DFT (PBEsol) predicts that NiCu4 [I4/m] has a formation enthalpy of 0.01 eV per atom.
BEEF-vdW predicts that Ti3Bi [I4/mcm] (remark: doubtful: it includes the strain energy of another functional's geometry) has a formation enthalpy of -0.05 eV per atom.
r2SCAN meta-GGA predicts that Ir2P3N [No. 4] has a formation enthalpy of -0.42 eV per atom.
DFT (PBEsol) gives Sc3AuO6 [No. 2] a formation enthalpy of -2.75 eV per atom.
DFT (PBEsol) gives Mn3FeB2C2 [No. 6] a formation enthalpy of -0.13 eV per atom.
PET-OMAD-S (machine-learned potential) gives Pb2GeTe2Se [No. 15] a formation enthalpy of -0.30 eV per atom.
DFT (PBEsol) predicts that Sb6TeSe3 [No. 6] has a formation enthalpy of -0.11 eV per atom.
DFT-LDA gives TaMoWReSe8 [Pmm2] (remark: doubtful: it includes the strain energy of another functional's geometry) a formation enthalpy of -0.59 eV per atom.